Simulation summary

Crystal	Space group	System	Theory	Remark	Result
α-cristobalite SiO2(101) with 4.9 single silanols per nm²	-	band of the Si-O stretch of OH bonded to Si (mixed with the motion of the slab's own bonds; the higher in wavenumber of 2 such; 3 modes per cell) at the reacting site after the step O-MoCl4* + BEt3 → O-MoEtCl3* + BEt2Cl (earlier: MoCl5 binds at O-H and loses Cl as HCl), 1.6 nm² cell	r2SCAN+rVV10	such values missed their lab check in r2SCAN+rVV10; the product may have lower forms	mean harmonic wavenumber weighted by IR intensity 965 cm⁻¹; harmonic band position after H → D exchange 938 cm⁻¹
bare (111)-oriented Rh	-	band of the antisymmetric Rh-N stretch of N bonded to two C and two Rh (mixed with the skeletal bend at N bonded to two C and two Rh; one mode per cell) at the reacting site before the step NMe2* + H* → HNMe2 (earlier: HNMe2 dissociates at a bond to H), lateral cell size 1.0 nm²	r2SCAN+rVV10	such values missed their lab check in r2SCAN+rVV10	band position (harmonic approximation) 446 cm⁻¹; harmonic band position after H → D exchange 403 cm⁻¹
β-Si<sub>3</sub>N<sub>4</sub>(0001) with 6.0 NH<sub>2</sub>/nm² and 6.0 NH/nm²	-	band of the Si-N stretch of NH2 bonded to Hf and Si (the lower in wavenumber of 2 such; one mode per cell) at the reacting site after the step N-H* + N-HfCl3* → (N)2HfCl2* + HCl (earlier: HfCl4 binds at N-H and loses Cl as HCl), lateral cell size 1.5 nm²	r2SCAN+rVV10	such values missed their lab check in r2SCAN+rVV10; the product may have lower forms; less sure, as it couples to atoms that were held	band position (harmonic approximation) 755 cm⁻¹; harmonic band position after H → D exchange 752 cm⁻¹
hydroxylated (-111) face of monoclinic-phase HfO<sub>2</sub> with singly coordinated OH at 2.3 nm⁻² and bridging OH at 2.3 nm⁻²	-	band of the Hf-O stretch of OH bonded to two Hf (the lower in wavenumber of 2 such; one mode per cell) at the reacting site before the step O-HfCl3* + H2O → O-HfCl2(OH)* + HCl (earlier: HfCl4 binds at O-H and loses Cl as HCl), lateral cell size 1.3 nm²	rev-vdW-DF2	such values missed their lab check in r2SCAN+rVV10; less sure, as it couples to atoms that were held	band position (harmonic approximation) 420 cm⁻¹
wurtzite gallium(III) nitride	-	Ca–B complex (CaGa–BGa), charge 0, Cs symmetry, local vibrational mode: the 3rd highest of 9, mostly of atoms other than the defect's B	RPBE at r2SCAN's lattice	-	harmonic wavenumber ν̃ 825 cm⁻¹
InGaZnO<sub>4</sub> (amorphous, surface OH: 6.9 nm⁻²)	-	band of the C-C stretch of CH3 bonded to C (mixed with the O-C stretch of CH bonded to two C and O; the lower in wavenumber of 2 such; one mode per cell) at the reacting site after the step O-AlMe(OiPr)* + H2O → O-Al(OH)(OiPr)* + CH4 (earlier: AlMe2(OiPr) monomer binds at O-H and loses Me as CH4), lateral cell size 1.2 nm²	PBEsol	such values missed their lab check in r2SCAN+rVV10; one small patch, and a learned potential made the glass; the product may have lower forms	band position (harmonic approximation) 832 cm⁻¹
bare (0001)-oriented Ru	-	band of the rock of CH3 bonded to C (mixed with the C-C stretch of CH3 bonded to C; the 3rd highest in wavenumber of 5 such; 4 modes per cell) at the reacting site after the step SiH3(NiPr2) → SiH3* + NiPr2*, lateral cell size 1.0 nm²	rev-vdW-DF2	such values missed their lab check in r2SCAN+rVV10; the product may have lower forms	mean harmonic wavenumber weighted by IR intensity 884 cm⁻¹
diamond-cubic germanium	Fd-3m, cubic	P–Bi complex (PGe–BiGe), at the measured lattice, charge 0, C3v symmetry, local vibrational mode: the only one, 2-fold degenerate	PBEsol	-	vibrational wavenumber in the harmonic approximation using a cell with 64 sites and a single k point 352 cm⁻¹
C-type yttrium(III) oxide	-	H–vacancy complex (H<sub>i</sub>–Va<sub>O</sub>), charge -1, C1 symmetry, local vibrational mode: the 3rd highest of 3	r2SCAN	-	harmonic wavenumber ν̃ 1021 cm⁻¹; ω<sub>harm</sub> (defect H → D) 741 cm⁻¹
bare (111)-oriented Cu	-	band of the antisymmetric Mo-C stretch of C bonded to Mo and O (3 modes per cell) at the reacting site after the step Mo(CO)6 → Mo(CO)5* + CO*, lateral cell size 0.9 nm²	r2SCAN+rVV10	such values missed their lab check in r2SCAN+rVV10; the product may have lower forms	mean harmonic wavenumber weighted by IR intensity 392 cm⁻¹
4H-SiC(0001), with one OH on each top Si atom	-	band of the torsion of OH bonded to Si (mixed with the motion of the slab's own bonds; 3 modes per cell) at the reacting site before the step O-H* + HfCl4 → O-HfCl3* + HCl, 1.0 nm² cell	PBEsol	an idealized termination; less sure, as it couples to atoms that were held	mean harmonic wavenumber weighted by IR intensity 630 cm⁻¹
diamond cubic silicon	-	N–Al complex (NSi–AlSi), charge -1, Cs symmetry, local vibrational mode: the highest of 2	PBEsol at r2SCAN's lattice	-	vibrational wavenumber in the harmonic approximation using a cell with 64 sites and a single k point 682 cm⁻¹
sapphire (aluminium oxide)	-	O–Si complex (O<sub>i</sub>–Si<sub>Al</sub>), charge -3, C1 symmetry, local vibrational mode: the only one found about its light atoms, mostly of atoms other than the defect's Si and O	PBEsol at r2SCAN's lattice	its lab check passed, but had no case like this; may depend on the cell's size and k-points	harmonic wavenumber ν̃ 928 cm⁻¹
MgO	Fm-3m	Al on Mg's site next to B on Mg's site, charge +2, Cs symmetry, local vibrational mode: the 2nd highest of 4	HSE06 at r2SCAN's lattice	its lab check passed, but had no case like this	vibrational wavenumber in the harmonic approximation using a cell with 78 sites and a single k point 1178 cm⁻¹
(10-10) surface of AlN with one OH group bonded to each outermost aluminum and one hydrogen atom to each outermost nitrogen	-	band of the symmetric C-H stretch of CH3 bonded to Si (3 modes per cell) at the reacting site after the step O-H* + SiMe3(NMe2) → O-SiMe3* + HNMe2, lateral cell size 0.9 nm²	PBEsol	the product may have lower forms	mean harmonic wavenumber weighted by IR intensity 2941 cm⁻¹
Mo(110)-(2×1)-O surface, 0.5 ML O in threefold hollows	-	band of the antisymmetric Mo-N stretch of NH2 bonded to two Mo (one mode per cell) at the reacting site after the step NH3 → NH2* + H* (NH3 dissociates at a bond to H), lateral cell size 1.1 nm²	rev-vdW-DF2	such values missed their lab check in r2SCAN+rVV10; the product may have lower forms	band position (harmonic approximation) 362 cm⁻¹
monoclinic gallia	-	O–Al complex (O<sub>i</sub>–Al<sub>Ga</sub>), charge 0, at a 6-fold site of Ga and a 3-fold site of O, C1 symmetry, local vibrational mode: the only one, mainly a stretch of O-O	HSE06 at r2SCAN's lattice	its lab check passed, but had no case like this	vibrational wavenumber in the harmonic approximation using a cell with 80 sites and a single k point 1092 cm⁻¹
zinc-blende indium(III) phosphide	F-43m, cubic	N–Cd complex (NP–CdIn), charge -1, C3v symmetry, local vibrational mode: the highest of 2, 2-fold degenerate	HSE06 at r2SCAN's lattice	-	vibrational wavenumber in the harmonic approximation using a cell with 64 sites and a single k point 484 cm⁻¹